DFT (r2SCAN) gives La2Sc2Ge2C [I4/mmm, tetragonal] (remark: doubtful: the average over energy may be far from the value at the Fermi level itself, and can even change the other way) a density of states within about 0.4 eV of the Fermi level of 0.272 states/eV per atom.